r²SCAN+U predicts that TiRh2CoO6 (space group #146) has a modulus of rigidity (G) of 76.1 GPa, a Young's modulus E of 205 GPa, a Poisson coefficient of 0.35, a density ρ of 6.50 g/cc, a bulk modulus of 223 GPa and a universal anisotropy index A^U of 0.45. r²SCAN+rVV10 gives UTl3Ge2Te6 (space group #12) an energy above the convex hull of 41 meV/atom, a crystal binding energy relative to isolated atoms of 3.42 eV per atom, a density ρ of 7.53 g/cc and a SOC-corrected formation energy of -0.377 eV per atom. r²SCAN+rVV10 predicts that AsOF (space group #33) has an absolute value of the nuclear quadrupole coupling constant of oxygen of 7.29 MHz, a frequency of the uppermost O NQR line of 2.06 MHz, a Vzz at the F nucleus of 16.4 ×10²¹ V/m² and a ηQ(F) of 0.11. r2SCAN predicts that MoMnB3 (space group Cmcm) has an electronic density of states at the Fermi level N(EF) of 0.32 per eV per atom.